We ran GGA-PBEsol on Co4PtNi4 in I4/mmm (+1.2% uniaxial strain along [100]) and found that its magnetic moment per atom is 1.1 μB per atom.
When YbI2 in Pnnm (+5.4% shear strain between [001] and [100]) is calculated with MS2, the E_onset (α = 10 μm⁻¹) is 4.844 eV, the reflectivity at 589 nm is 12.12 %, the refractive index at 589 nm is 2.068, the extinction coefficient at 589 nm is 0.000, the refractive index at 193 nm is 2.292 and the extinction coefficient at 193 nm is 1.597.
We ran GGA-PBEsol on the manganese platinum nickel nitride MnPtNi2N in P4/mmm (uud state) and found that its avg. NN distance rNN is 2.047 angstrom.
We ran HSE on Si6CSn4Ge in P1 (-1.5% biaxial strain parallel to (010)) and found that its calculated band gap Eg is 0.3 eV.